Relaxed structures from a DFT study of these cases:
- the reaction Sc(py)* + pyridine(g) → Sc(py)2* (py = pyridine) at a top Sc atom (originally bonded to 6 F) on ScF3(100) at its sixfold site
- the reaction Sc(py)2* + 3 F* → Sc vacancy + ScF3(py)2(g) (py = pyridine) at a top Sc atom (originally bonded to 6 F) on ScF3(100) at its sixfold site
- the reaction Sc* + 3 F* → Sc vacancy + ScF3(g) at a top Sc atom (originally bonded to 6 F) on ScF3(100) at its sixfold site
- the reaction Sc* + 3 F* + 2 pyridine(g) → Sc vacancy + ScF3(py)2(g) (py = pyridine) at a top Sc atom (originally bonded to 6 F) on ScF3(100) at its sixfold site
- the etch reaction ScF3(s) + 2 pyridine(g) → ScF3(py)2(g) (py = pyridine) of bulk ScF3 (Pm-3m)
- a top Sc atom (originally bonded to 6 F) carrying 1 py (py = pyridine) on ScF3(100) at its sixfold site
- a top Sc atom (originally bonded to 6 F) carrying 2 py (py = pyridine) on ScF3(100) at its sixfold site

They can include metastable forms and reference structures, such as a clean host or a free molecule. Learned potentials proposed many of the starting structures, and made any amorphous part.

A slab (C10F90H10N2Sc30), relaxed in r2SCAN+rVV10 with the first 35 atoms held:
142
Lattice="12.7155 0 0 0 12.7155 0 0 0 32.5" pbc="T T F"
F 8.837 1.39 6.002
F 1.21 3.934 6.002
F 6.298 6.477 6
F 11.379 9.02 6.001
F 3.749 11.561 6.002
Sc 8.912 1.263 7.825
Sc 1.282 3.806 7.824
Sc 6.368 6.349 7.822
Sc 11.455 8.892 7.823
Sc 3.825 11.435 7.824
F 10.866 0.598 7.906
F 0.639 1.844 7.917
F 3.237 3.141 7.907
F 5.725 4.387 7.915
F 8.323 5.684 7.906
F 10.812 6.931 7.918
F 0.694 8.227 7.903
F 3.183 9.474 7.919
F 5.78 10.771 7.904
F 8.268 12.017 7.918
F 4.487 0.663 8.087
F 6.963 1.904 8.101
F 9.573 3.205 8.089
F 12.049 4.447 8.099
F 1.943 5.748 8.091
F 4.419 6.989 8.096
F 7.029 8.292 8.088
F 9.506 9.533 8.1
F 12.117 10.835 8.087
F 1.877 12.076 8.102
Sc 0.005 0.001 8.293
Sc 5.091 2.544 8.293
Sc 10.177 5.087 8.293
Sc 2.548 7.63 8.292
Sc 7.634 10.173 8.293
F 8.985 1.113 9.962
F 1.321 3.708 10.036
F 6.406 6.226 9.968
F 11.492 8.744 9.973
F 3.85 11.322 9.958
F 12.664 0.143 10.209
F 5.002 2.73 10.2
F 10.133 5.263 10.206
F 2.47 7.767 10.207
F 7.636 10.322 10.205
F 4.439 0.647 11.938
Sc 8.896 1.267 11.91
F 6.976 1.882 11.876
F 9.536 3.185 11.933
Sc 6.361 6.349 11.918
Sc 11.451 8.888 11.919
F 12.07 10.803 11.899
Sc 3.826 11.439 11.909
Sc 1.278 3.795 12.041
F 4.447 6.982 12.006
F 6.997 8.268 11.956
F 9.534 9.514 12.05
F 12.063 4.439 12.068
F 1.906 5.731 12.052
F 5.74 10.8 12.071
F 1.906 12.051 12.085
F 10.791 0.637 12.216
F 0.642 1.869 12.24
F 3.201 3.174 12.229
F 5.751 4.45 12.249
F 8.261 5.733 12.154
F 0.633 8.271 12.207
F 3.195 9.542 12.195
Sc 5.098 2.531 12.254
Sc 10.173 5.076 12.259
F 10.822 6.999 12.268
Sc 2.547 7.622 12.261
Sc 7.633 10.163 12.256
F 8.282 12.076 12.262
Sc 12.704 12.692 12.261
F 8.692 1.55 13.944
F 6.335 6.552 13.993
F 11.434 9.147 13.997
F 4.028 11.573 13.953
F 1.235 3.872 14.057
F 5.261 2.331 14.207
F 10.064 4.972 14.216
F 2.626 7.586 14.219
F 7.591 9.986 14.224
F 12.64 12.406 14.205
F 10.767 0.566 15.618
F 1.892 12.022 15.68
Sc 8.906 1.26 15.832
Sc 6.363 6.364 15.899
Sc 11.435 8.92 15.893
Sc 3.789 11.459 15.852
F 8.261 12.084 15.935
F 3.215 3.14 15.977
F 3.21 9.573 16.016
F 0.609 1.84 16.085
Sc 1.298 3.82 16.133
F 12.069 4.439 16.087
F 5.766 4.479 16.071
F 10.813 7.057 16.079
F 0.595 8.341 16.146
F 1.916 5.748 16.177
F 8.215 5.726 16.186
F 5.655 10.802 16.219
F 4.387 0.57 16.35
F 7.057 1.829 16.309
Sc 5.1 2.527 16.322
F 9.564 3.077 16.32
Sc 10.186 5.066 16.326
F 4.519 6.976 16.316
Sc 2.557 7.633 16.328
F 9.58 9.546 16.26
Sc 7.598 10.175 16.33
Sc 12.695 12.703 16.266
F 6.994 8.207 16.38
F 12.036 10.756 16.54
H 10.142 11.703 17.835
H 1.332 10.333 17.902
F 1.28 3.655 18.011
N 11.35 0.652 18.103
N 1.403 12.392 18.144
F 5.112 2.658 18.174
F 10.177 5.211 18.173
F 2.513 7.946 18.16
F 7.709 10.478 18.163
C 1.896 11.153 18.329
C 10.194 12.695 18.269
H 1.681 1.702 18.503
H 12.384 2.406 18.5
C 2.073 0.707 18.679
C 11.457 1.865 18.66
C 9.097 0.519 18.921
C 3.091 10.908 18.989
H 8.193 12.643 18.994
H 3.432 9.885 19.081
C 3.262 0.547 19.38
C 10.418 2.463 19.364
C 9.21 1.795 19.473
C 3.794 11.991 19.517
H 3.778 1.424 19.744
H 10.551 3.462 19.752
H 8.364 2.256 19.968
H 4.741 11.835 20.019

A slab (C10F90H10N2Sc30), relaxed in r2SCAN+rVV10 with the first 35 atoms held:
142
Lattice="12.7155 0 0 0 12.7155 0 0 0 32.5" pbc="T T F"
F 8.837 1.39 6.002
F 1.21 3.934 6.002
F 6.298 6.477 6
F 11.379 9.02 6.001
F 3.749 11.561 6.002
Sc 8.912 1.263 7.825
Sc 1.282 3.806 7.824
Sc 6.368 6.349 7.822
Sc 11.455 8.892 7.823
Sc 3.825 11.435 7.824
F 10.866 0.598 7.906
F 0.639 1.844 7.917
F 3.237 3.141 7.907
F 5.725 4.387 7.915
F 8.323 5.684 7.906
F 10.812 6.931 7.918
F 0.694 8.227 7.903
F 3.183 9.474 7.919
F 5.78 10.771 7.904
F 8.268 12.017 7.918
F 4.487 0.663 8.087
F 6.963 1.904 8.101
F 9.573 3.205 8.089
F 12.049 4.447 8.099
F 1.943 5.748 8.091
F 4.419 6.989 8.096
F 7.029 8.292 8.088
F 9.506 9.533 8.1
F 12.117 10.835 8.087
F 1.877 12.076 8.102
Sc 0.005 0.001 8.293
Sc 5.091 2.544 8.293
Sc 10.177 5.087 8.293
Sc 2.548 7.63 8.292
Sc 7.634 10.173 8.293
F 8.991 1.124 9.966
F 1.34 3.66 9.965
F 6.438 6.228 9.968
F 11.538 8.755 9.973
F 3.883 11.328 9.999
F 12.618 0.152 10.212
F 4.974 2.717 10.201
F 10.112 5.267 10.209
F 2.458 7.758 10.207
F 7.58 10.341 10.202
Sc 8.905 1.266 11.914
F 6.983 1.896 11.893
F 9.557 3.188 11.939
Sc 1.284 3.796 11.909
F 1.907 5.706 11.939
Sc 6.369 6.349 11.917
Sc 11.457 8.894 11.919
F 9.548 9.522 11.928
F 4.461 0.651 11.994
F 12.083 4.445 11.989
F 4.452 6.971 11.997
F 7.011 8.259 11.954
F 12.081 10.811 11.984
Sc 3.824 11.43 12
F 1.889 12.069 11.987
F 10.799 0.643 12.247
F 0.641 1.906 12.22
F 3.178 3.18 12.236
F 5.748 4.451 12.181
F 8.273 5.718 12.224
F 0.629 8.254 12.239
F 3.188 9.502 12.216
Sc 7.648 10.159 12.249
F 5.752 10.789 12.199
Sc 5.099 2.532 12.25
Sc 10.184 5.078 12.258
F 10.824 6.998 12.258
Sc 2.548 7.605 12.266
F 8.294 12.081 12.261
Sc 0.007 12.704 12.274
F 8.7 1.579 13.943
F 1.18 3.948 13.987
F 6.299 6.503 13.996
F 11.356 9.134 13.998
F 3.788 11.575 13.976
F 5.228 2.526 14.214
F 10.248 4.935 14.229
F 2.54 7.299 14.204
F 7.828 9.874 14.185
F 0.058 12.589 14.242
F 10.81 0.617 15.623
Sc 8.924 1.25 15.821
F 3.153 9.463 15.78
F 5.74 10.733 15.85
F 8.296 12.079 15.842
Sc 1.281 3.839 15.887
Sc 6.349 6.352 15.905
Sc 11.428 8.924 15.895
F 1.854 12.051 15.933
F 4.455 0.622 16.116
F 3.126 3.15 16.124
F 8.227 5.683 16.116
F 10.812 7.04 16.096
F 0.564 8.274 16.089
Sc 3.801 11.385 16.054
F 5.753 4.48 16.19
Sc 0.002 0.002 16.344
F 7.088 1.868 16.33
F 0.602 1.969 16.309
Sc 5.118 2.49 16.33
F 9.605 3.079 16.307
F 12.14 4.429 16.311
Sc 10.175 5.069 16.339
F 1.897 5.641 16.349
F 4.5 6.945 16.295
Sc 2.546 7.643 16.315
F 9.601 9.527 16.341
Sc 7.596 10.16 16.261
F 7.02 8.169 16.375
F 12.028 10.781 16.521
H 9.948 11.703 17.775
H 2.38 1.516 17.882
F 3.804 11.187 17.901
N 11.2 0.596 18.145
F 2.425 7.81 18.146
F 7.674 10.538 18.081
F 4.982 2.56 18.186
F 10.141 5.19 18.189
C 10.013 12.683 18.232
N 1.154 12.641 18.365
C 2.162 0.766 18.631
C 11.326 1.783 18.746
H 12.3 2.252 18.677
C 8.905 0.535 18.845
H 7.978 12.691 18.866
H 0.095 10.983 18.986
C 0.908 11.654 19.236
C 9.037 1.798 19.422
C 10.276 2.418 19.396
C 2.929 0.681 19.78
H 10.424 3.403 19.815
H 3.737 1.387 19.918
H 8.184 2.283 19.879
C 1.643 11.481 20.394
C 2.665 12.375 20.678
H 1.419 10.65 21.05
H 3.26 12.262 21.575

A slab (C10F90H10N2Sc30), relaxed in r2SCAN+rVV10 with the first 35 atoms held:
142
Lattice="12.7155 0 0 0 12.7155 0 0 0 32.5" pbc="T T F"
F 8.837 1.39 6.002
F 1.21 3.934 6.002
F 6.298 6.477 6
F 11.379 9.02 6.001
F 3.749 11.561 6.002
Sc 8.912 1.263 7.825
Sc 1.282 3.806 7.824
Sc 6.368 6.349 7.822
Sc 11.455 8.892 7.823
Sc 3.825 11.435 7.824
F 10.866 0.598 7.906
F 0.639 1.844 7.917
F 3.237 3.141 7.907
F 5.725 4.387 7.915
F 8.323 5.684 7.906
F 10.812 6.931 7.918
F 0.694 8.227 7.903
F 3.183 9.474 7.919
F 5.78 10.771 7.904
F 8.268 12.017 7.918
F 4.487 0.663 8.087
F 6.963 1.904 8.101
F 9.573 3.205 8.089
F 12.049 4.447 8.099
F 1.943 5.748 8.091
F 4.419 6.989 8.096
F 7.029 8.292 8.088
F 9.506 9.533 8.1
F 12.117 10.835 8.087
F 1.877 12.076 8.102
Sc 0.005 0.001 8.293
Sc 5.091 2.544 8.293
Sc 10.177 5.087 8.293
Sc 2.548 7.63 8.292
Sc 7.634 10.173 8.293
F 8.981 1.153 9.978
F 1.361 3.682 9.974
F 6.411 6.226 9.977
F 11.503 8.826 9.969
F 3.913 11.313 9.966
F 12.641 0.113 10.216
F 4.956 2.708 10.202
F 10.082 5.174 10.206
F 2.525 7.786 10.208
F 7.56 10.314 10.207
F 6.989 1.927 11.847
Sc 8.91 1.262 11.949
Sc 1.299 3.809 11.927
F 1.967 5.727 11.934
Sc 6.377 6.348 11.927
Sc 11.446 8.893 11.924
Sc 3.8 11.443 11.91
F 1.905 12.095 11.876
F 4.473 0.629 12.02
F 9.59 3.17 12.042
F 12.103 4.47 11.988
F 7.02 8.258 11.951
F 4.467 7.01 12.07
F 10.791 6.987 12.074
F 0.636 8.242 12.145
F 9.533 9.55 12.062
F 12.091 10.795 12.105
F 10.806 0.593 12.173
F 0.63 1.93 12.238
Sc 5.117 2.531 12.245
F 5.716 4.462 12.227
F 8.266 5.69 12.212
F 3.172 9.545 12.214
F 5.694 10.795 12.207
F 8.252 12.073 12.216
F 3.188 3.149 12.252
Sc 10.196 5.074 12.264
Sc 2.549 7.626 12.264
Sc 7.616 10.169 12.256
Sc 0.016 12.714 12.312
F 8.621 1.465 13.954
F 1.262 4.131 13.964
F 6.369 6.527 14.005
F 11.397 8.763 13.981
F 3.639 11.589 13.993
F 5.297 2.387 14.205
F 10.296 5.073 14.238
F 2.528 7.57 14.247
F 7.531 9.983 14.212
F 0.44 12.493 14.211
F 10.965 0.831 14.923
F 0.641 1.941 15.62
F 11.818 10.909 15.707
Sc 9.17 1.199 15.836
Sc 1.367 3.785 15.851
Sc 6.395 6.389 15.911
Sc 11.398 8.955 15.888
Sc 3.669 11.516 15.9
F 8.372 12.055 15.912
F 3.276 3.193 15.961
F 5.847 4.487 16.146
F 9.48 9.425 16.137
Sc 12.44 0.131 16.222
F 9.664 3.119 16.223
F 8.286 5.781 16.167
F 4.496 6.968 16.226
F 10.909 7.041 16.244
F 3.126 9.626 16.226
F 5.571 10.871 16.184
F 4.4 0.612 16.279
F 7.211 1.822 16.331
Sc 5.278 2.503 16.299
F 12.218 4.388 16.323
F 1.916 5.676 16.285
F 0.589 8.424 16.26
Sc 7.559 10.221 16.301
Sc 10.256 5.078 16.36
Sc 2.525 7.633 16.363
F 6.92 8.243 16.389
F 1.837 12.165 16.443
F 10.551 0.526 17.205
H 2.334 1.417 17.657
H 10.312 11.145 17.912
N 0.326 1.555 18.142
F 4.983 2.634 18.13
F 7.778 10.392 18.135
C 1.595 2.005 18.187
F 10.191 5.127 18.217
F 2.549 7.628 18.221
N 12.352 11.341 18.194
C 11.19 10.678 18.339
H 1.632 11.401 18.673
H 11.109 1.857 18.77
C 12.116 2.246 18.816
C 1.961 3.181 18.826
H 3.002 3.482 18.81
C 0.719 10.829 18.782
H 10.134 8.958 19.042
C 11.099 9.448 18.975
C 12.396 3.428 19.494
C 0.973 3.92 19.478
C 12.252 8.897 19.532
C 0.716 9.618 19.464
H 1.636 9.231 19.877
H 11.587 3.966 19.967
H 1.221 4.86 19.955
H 12.222 7.925 20.01

A slab (C10F90H10N2Sc30), relaxed in r2SCAN+rVV10 with the first 35 atoms held:
142
Lattice="12.7155 0 0 0 12.7155 0 0 0 32.5" pbc="T T F"
F 8.837 1.39 6.002
F 1.21 3.934 6.002
F 6.298 6.477 6
F 11.379 9.02 6.001
F 3.749 11.561 6.002
Sc 8.912 1.263 7.825
Sc 1.282 3.806 7.824
Sc 6.368 6.349 7.822
Sc 11.455 8.892 7.823
Sc 3.825 11.435 7.824
F 10.866 0.598 7.906
F 0.639 1.844 7.917
F 3.237 3.141 7.907
F 5.725 4.387 7.915
F 8.323 5.684 7.906
F 10.812 6.931 7.918
F 0.694 8.227 7.903
F 3.183 9.474 7.919
F 5.78 10.771 7.904
F 8.268 12.017 7.918
F 4.487 0.663 8.087
F 6.963 1.904 8.101
F 9.573 3.205 8.089
F 12.049 4.447 8.099
F 1.943 5.748 8.091
F 4.419 6.989 8.096
F 7.029 8.292 8.088
F 9.506 9.533 8.1
F 12.117 10.835 8.087
F 1.877 12.076 8.102
Sc 0.005 0.001 8.293
Sc 5.091 2.544 8.293
Sc 10.177 5.087 8.293
Sc 2.548 7.63 8.292
Sc 7.634 10.173 8.293
F 8.936 1.217 10.045
F 1.295 3.701 9.959
F 6.427 6.249 9.979
F 11.583 8.834 9.954
F 3.893 11.35 10.05
F 12.64 0.113 10.204
F 5.068 2.69 10.191
F 10.096 5.107 10.21
F 2.476 7.807 10.206
F 7.507 10.281 10.204
Sc 1.275 3.821 11.907
F 1.834 5.759 11.897
Sc 6.36 6.357 11.93
Sc 11.446 8.89 11.905
F 9.519 9.482 11.873
F 4.428 6.925 11.993
F 10.896 6.95 11.963
F 1.887 12.019 12
F 4.417 0.676 12.053
Sc 8.916 1.269 12.054
F 6.956 1.867 12.112
F 3.206 3.243 12.059
F 9.486 3.22 12.141
F 12.067 4.383 12.133
F 6.936 8.272 12.064
F 12.032 10.815 12.115
Sc 3.825 11.431 12.06
Sc 0.017 0 12.249
F 10.843 0.694 12.19
F 0.714 1.909 12.171
Sc 5.086 2.546 12.175
F 5.79 4.43 12.161
F 8.277 5.792 12.196
F 8.327 12.051 12.183
Sc 10.175 5.1 12.272
Sc 2.54 7.619 12.259
F 0.649 8.323 12.268
F 3.243 9.499 12.274
Sc 7.651 10.166 12.264
F 5.757 10.847 12.275
F 11.138 8.724 13.933
F 1.48 4.019 13.972
F 6.258 6.337 14.038
F 8.834 1.322 14.076
F 3.734 11.632 14.078
F 0.102 0.032 14.189
F 4.934 2.674 14.19
F 10.223 5.268 14.232
F 2.646 7.314 14.2
F 7.848 9.96 14.202
F 12.126 10.757 15.569
F 0.721 1.93 15.755
Sc 11.446 8.908 15.823
Sc 1.284 3.805 15.865
F 0.591 8.185 15.901
F 3.166 9.483 15.939
F 5.757 10.782 15.938
F 9.566 3.225 16.012
Sc 6.35 6.368 15.951
F 10.857 0.661 16.144
Sc 5.047 2.554 16.105
F 12.16 4.443 16.131
F 8.272 12.097 16.053
Sc 8.905 1.302 16.162
F 6.916 2 16.224
F 7.023 8.182 16.22
Sc 3.843 11.385 16.161
Sc 0.003 12.67 16.242
F 4.439 0.71 16.257
Sc 10.186 5.107 16.343
F 1.955 5.613 16.345
F 8.185 5.689 16.3
F 10.805 7.069 16.31
Sc 2.532 7.606 16.293
F 9.661 9.591 16.342
Sc 7.659 10.194 16.308
F 1.877 12.033 16.27
F 5.661 4.473 16.395
F 4.508 6.955 16.387
F 3.143 3.162 16.481
H 0.998 10.063 17.785
H 11.475 2.38 17.91
F 9.004 1.329 18.033
F 3.804 11.376 18.027
F 2.24 7.809 18.117
N 12.086 11.318 18.066
N 0.429 1.183 18.184
F 10.35 4.975 18.191
C 0.012 10.146 18.229
F 7.568 10.188 18.158
C 12.405 2.27 18.458
H 10.406 12.444 18.519
H 2.137 0.092 18.627
C 10.898 11.487 18.66
C 1.564 0.982 18.869
C 12.167 9.08 18.916
H 0.016 8.159 18.997
C 0.078 3.222 19.388
C 10.28 10.476 19.388
H 12.158 4.084 19.546
C 10.908 9.246 19.492
C 2.013 1.882 19.826
H 9.296 10.648 19.801
H 10.43 8.425 20.011
C 1.269 3.026 20.079
H 2.937 1.678 20.351
H 1.607 3.753 20.807
